HISS gives the neutral V_Ge defect (next to 3 Ca and 6 Mg) in CaMgGe [P31m] (periodic cell with 27 atoms) a calculated energy of the lowest unoccupied state relative to the highest occupied state of 0.000 eV.

HISS gives the neutral Li_i defect in Li4NpO5 [I4/m] (periodic cell with 30 atoms) a calculated energy of the lowest unoccupied state relative to the highest occupied state of 2.621 eV, a net spin magnetisation per cell of 4 μB and a maximum local spin moment of 1.727 μB.

DFT (r2SCAN) gives ordered Ta0.5Nb0.5P [Pc] a calculated energy of the lowest unoccupied state relative to the highest occupied state of 0.000 eV.

rev-vdW-DF2 gives Cd2HgSeTe2 [P3m1] a calculated energy of the lowest unoccupied state relative to the highest occupied state of 0.000 eV.

DFT (PBEsol) predicts that TaNb2AsP2 [Imm2] has a calculated energy of the lowest unoccupied state relative to the highest occupied state of 0.000 eV.

DFT (PBEsol) predicts that the Ni_Cd defect in stannite-type Cu2CdGeTe4 (1 of 4 replaced) (remark: doubtful: the moment doesn't fit the electron count, so bands are partly filled on this k-mesh) has a calculated energy of the lowest unoccupied state relative to the highest occupied state of 0.000 eV.

DFT (r2SCAN) gives the neutral V_In defect (site 2 of 4) in In4NAs3 [P21] (periodic cell with 32 atoms) a calculated energy of the lowest unoccupied state relative to the highest occupied state of 0.000 eV.

DD-PBE0 gives the B_C defect in rhombohedral BaCN2 (1 of 12 replaced) a calculated energy of the lowest unoccupied state relative to the highest occupied state of 2.899 eV, a net spin magnetisation per cell of 1 μB and a maximum local spin moment of 0.286 μB.

hybrid DFT (HSE06) predicts that I substituting for Te (6-fold site) in pilsenite (Bi4Te3) [R-3m] (1 in 12) has a calculated energy of the lowest unoccupied state relative to the highest occupied state of 0.000 eV.

PBEsol+D3(BJ) predicts that In3Ga3Al2Sb8 [Cm] has a calculated energy of the lowest unoccupied state relative to the highest occupied state of 0.000 eV.

hybrid DFT (HSE06) predicts that the Na_Ba defect (site 1 of 2) in hexagonal BaTiO3 (1 of 6 replaced) has a calculated energy of the lowest unoccupied state relative to the highest occupied state of 1.594 eV, a net spin magnetisation per cell of 1 μB and a maximum local spin moment of 0.796 μB.

rVV10 predicts that GeBiTe3 [P-31m] has a calculated energy of the lowest unoccupied state relative to the highest occupied state of 0.000 eV.

PBEsol0 gives Er substituting for U (site 1 of 3) in U3O8 [Cmcm] (1 in 12) a calculated energy of the lowest unoccupied state relative to the highest occupied state of 2.454 eV, a net spin magnetisation per cell of 8 μB and a maximum local spin moment of 2.971 μB.

HSE12 predicts that the Cr_Mn defect in MnPtSe4 [C2/m] (1 of 6 replaced) (remark: not the ground state; doubtful: the moment doesn't fit the electron count, so bands are partly filled on this k-mesh) has a calculated energy of the lowest unoccupied state relative to the highest occupied state of 0.000 eV, a net spin magnetisation per cell of 17.75 μB and a maximum local spin moment of 3.919 μB.

DD-r2SCANH gives the Ca_Cr defect in hexagonal CrSi2 (1 of 9 replaced) (remark: doubtful: the moment doesn't fit the electron count, so bands are partly filled on this k-mesh) a calculated energy of the lowest unoccupied state relative to the highest occupied state of 0.000 eV, a net spin magnetisation per cell of 1 μB and a maximum local spin moment of 0.339 μB.

HSE12s gives ThRu4P12 [Im-3] a calculated energy of the lowest unoccupied state relative to the highest occupied state of 0.176 eV.

hybrid DFT (HSE06) predicts that the Ru_In defect in InVO4-V (1 of 8 replaced) has a calculated energy of the lowest unoccupied state relative to the highest occupied state of 1.931 eV, a net spin magnetisation per cell of 1 μB and a maximum local spin moment of 0.726 μB.

DFT-LDA gives the W_Nb defect in Ta5Nb2N7 [P-6m2] (doped with 25% tungsten) a calculated energy of the lowest unoccupied state relative to the highest occupied state of 0.000 eV.

TPSSh predicts that the Ag_In defect in InN (1 of 18 replaced) (remark: doubtful: the moment doesn't fit the electron count, so bands are partly filled on this k-mesh) has a calculated energy of the lowest unoccupied state relative to the highest occupied state of 0.000 eV, a net spin magnetisation per cell of 2.25 μB and a maximum local spin moment of 0.390 μB.

DFT-LDA predicts that the neutral Y_In defect in Y3Sc2InN6 [P4mm] (periodic cell with 48 atoms) has a calculated energy of the lowest unoccupied state relative to the highest occupied state of 0.120 eV.

rVV10 predicts that the Si_B defect in Be2H4BNO3F2 [R3] (1 of 4 replaced) has a calculated energy of the lowest unoccupied state relative to the highest occupied state of 1.570 eV.

BEEF-vdW predicts that the Ge_As defect in ZnIn2SnAs4 [I-42m] (1 of 16 replaced) has a calculated energy of the lowest unoccupied state relative to the highest occupied state of 0.000 eV.

DFT (PBEsol) predicts that the Pb_Ru defect in RuAl2 [I4/mmm] (1 of 16 replaced) has a calculated energy of the lowest unoccupied state relative to the highest occupied state of 0.000 eV.

optPBE-vdW predicts that Bi substituting for Sn in PbSnS3 [Pnma] (1 in 8) has a calculated energy of the lowest unoccupied state relative to the highest occupied state of 0.000 eV.

DFT (r2SCAN) predicts that the Si_S defect in molybdenite (MoS2) [P63/mmc] (1 of 16 replaced) has a calculated energy of the lowest unoccupied state relative to the highest occupied state of 0.102 eV.

DFT-LDA gives the Cd_Ag defect in Ag2GeS2Te [Imm2] (doped with 25% cadmium) a calculated energy of the lowest unoccupied state relative to the highest occupied state of 0.000 eV.

HSE03 predicts that Ag2MnCl5 [P1] has a calculated energy of the lowest unoccupied state relative to the highest occupied state of 1.415 eV and a maximum local spin moment of 3.771 μB.

hybrid DFT (HSE06) gives the Sb_S defect in AgCuCdSiS4 [I-4] (1 of 16 replaced) a calculated energy of the lowest unoccupied state relative to the highest occupied state of 0.000 eV.

hybrid DFT (HSE06) predicts that the Ru_Te defect in TeO3 [R-3c] (1 of 8 replaced) has a calculated energy of the lowest unoccupied state relative to the highest occupied state of 1.140 eV, a net spin magnetisation per cell of 2 μB and a maximum local spin moment of 1.318 μB.

HISS predicts that the neutral V_I defect (site 2 of 4) in a sheet of ordered Zr0.5Ti0.5I2 (periodic cell with 36 atoms) has a calculated energy of the lowest unoccupied state relative to the highest occupied state of 1.108 eV, a net spin magnetisation per cell of 1 μB and a maximum local spin moment of 1.669 μB.

TASK predicts that Ag substituting for Mo (site 1 of 2) in beta-MgMoO4 [C2/m] (1 in 4) has a calculated energy of the lowest unoccupied state relative to the highest occupied state of 0.471 eV.

DSH predicts that the Au_Mg defect in MgZn5SeTe5 [P3m1] (1 of 4 replaced) has a calculated energy of the lowest unoccupied state relative to the highest occupied state of 0.000 eV.